Computed values

Within DD-r²SCAN, the complex formed by a substitutional barium impurity at the hafnium site and a substitutional tantalum impurity at the hafnium site in monoclinic hafnium oxide [P2<sub>1</sub>/c, monoclinic] (N↑ − N↓ equivalent to 1 μB at q = +2 and 0 μB at q = +1) is found to have a mass-weighted displacement ΔQ between the charge states (+2/+1) of 3.67 amu^½ Å and a largest displacement of an atom between the charge states (+2/+1) of 0.21 Å.
Within rev-vdW-DF2, atomic N adsorbed on Mo(110) precovered with 1.7 PhEt per nm² (1.75 nm² cell, PhEt: ethylbenzene) (remark: this method missed its lab check on clean surfaces; the search may have missed a lower arrangement of the layer; the clean surface's cell may differ in width) is found to have a change in adsorption energy from the clean surface (positive if weaker) of -0.09 eV.